Simulation summary

## Cd1 Ga2 Sb2 (Cmmm)
PBE results
electronic DOS in a window of about ±0.2 eV centered on the Fermi energy: 0.459 states/eV per atom

## ordered Ta0.5Nb0.5Ge2 (F222)
PBEsol results
electronic DOS in a window of about ±0.2 eV centered on the Fermi energy: 0.396 states/eV per atom

## molybdenum ditelluride, isolated sheet
WC results
electronic DOS in a window of about ±0.2 eV centered on the Fermi energy: 0.241 states/eV per atom

## Fe2 La1 Si2 (I4/mmm)
r²SCAN results
electronic DOS in a window of about ±0.2 eV centered on the Fermi energy: 0.634 states/eV per atom

## Pt1 Te4 V1 (P2/m)
PBEsol results
electronic DOS in a window of about ±0.2 eV centered on the Fermi energy: 0.608 states/eV per atom
spin polarization P close to the Fermi level: 47.40 %
max. atomic spin moment ms: 1.565 Bohr magnetons

## C2 Sn1 (P-3m1)
PBEsol results
electronic DOS in a window of about ±0.2 eV centered on the Fermi energy: 0.177 states/eV per atom

## Co3 Cu3 Sn2 (R-3m)
PBE results
electronic DOS in a window of about ±0.2 eV centered on the Fermi energy: 0.620 states/eV per atom
spin polarization P close to the Fermi level: -38.88 %
max. atomic spin moment ms: 1.488 Bohr magnetons

## N3 Ti1 Zr2 (P-3m1)
LDA results
electronic DOS in a window of about ±0.2 eV centered on the Fermi energy: 0.341 states/eV per atom

## Ir1 Si4 Ti3 (Pm), ε = -3% along [001], all other strain components zero
LDA results
electronic DOS in a window of about ±0.2 eV centered on the Fermi energy: 0.513 states/eV per atom
elastic strain energy: 9.061 meV atom⁻¹
uniaxial tensile stress (negative in compression): -7.292 GPa

## CuIn4 (I4/mmm), -1.5% uniaxial strain along [100]
r²SCAN results
electronic DOS in a window of about ±0.2 eV centered on the Fermi energy: 0.399 states/eV per atom

## HgScF4 (R-3m)
PBE results
electronic DOS in a window of about ±0.2 eV centered on the Fermi energy: 0.152 states/eV per atom

## Co1 Mn1 (R-3m)
LDA results
remark: doubtful
electronic DOS in a window of about ±0.2 eV centered on the Fermi energy: 1.621 states/eV per atom
mean Fermi velocity ⟨vF⟩: 3.282 10⁵ m/s

## C15 LuAl2, biaxial ε∥ = +1.5%, (001) plane
PBE results
electronic DOS in a window of about ±0.2 eV centered on the Fermi energy: 0.593 states/eV per atom
elastic strain energy: 5.226 meV atom⁻¹
⟨σ∥⟩ (tension positive): 2.779 GPa

## Co3 Mn3 Sn2 (P4mm), ε = +2.25% along [100], all other strain components zero
PBEsol results
remark: not the ground state
electronic DOS in a window of about ±0.2 eV centered on the Fermi energy: 1.149 states/eV per atom
spin polarization P close to the Fermi level: -34.82 %
max. atomic spin moment ms: 2.764 Bohr magnetons
elastic strain energy: 4.248 meV atom⁻¹
uniaxial tensile stress (negative in compression): 4.567 GPa

## Mn6MgInC2 (Fm-3m), spins ferromagnetic
MS2 results
electronic DOS in a window of about ±0.2 eV centered on the Fermi energy: 0.518 states/eV per atom
spin polarization P close to the Fermi level: -27.28 %
max. atomic spin moment ms: 3.153 Bohr magnetons

## Al1 Ba2 O6 Os1 (Fm-3m)
PBEsol results
remark: not the ground state
electronic DOS in a window of about ±0.2 eV centered on the Fermi energy: 0.294 states/eV per atom
spin polarization P close to the Fermi level: 17.17 %
isotropic shear modulus μ (Hill approximation): 98.09 GPa
Hill-averaged Young's modulus: 247.5 GPa
stiffness matrix element C11: 267.8 GPa
stiffness matrix element C12: 126.0 GPa